According to HSE06, a vacancy on Al's site in zinc-blende AlAs [F-43m] (charge -3) (remark: a lower structure may have been missed; this charge state may not be the stable one) has a distance of the 4 nearest-neighbour As atoms from the vacant lattice site of 2.25 Å.
At the r²SCAN level, a vacancy on B's site in cubic boron arsenide (in the q = -3 charge state) (remark: a lower structure may have been missed; this charge state may not be the stable one) shows a distance of the 4 nearest-neighbour As atoms from the vacant lattice site of 1.97 Å.